We ran GGA-PBE on rhombohedral In$_2$Al$_3$N$_5$ (R$\bar{3}$m) (+1.2% biaxial strain in the (0001) plane) (remark: doubtful) and found that its electron effective mass m* is 0.19 m₀. We ran r²SCAN on trigonal CrSe$_2$ (chromium diselenide) (P$\bar{3}$m1) and found that its near-Fermi-level density of states (DOS, window half-width ≈ 0.2 eV) is 0.504 states/eV per atom, its Fermi velocity averaged over the Fermi surface is 4.577 10⁵ m/s, its spin polarization around the Fermi energy is 50.82 % and its maximum atom-resolved spin moment is 2.698 μB. We ran LDA on orthorhombic HfZr$_4$CN$_4$ (Imm2) (+1.5% shear strain between [100] and [001]) and found that its near-Fermi-level density of states (DOS, window half-width ≈ 0.2 eV) is 0.305 states/eV per atom. When tetragonal HfGeSi$_2$O$_8$ (I$\bar{4}$m2) (-1% biaxial strain in the (110) plane) is calculated with HSE06@PBE, the calculated energy gap is 3.40 eV.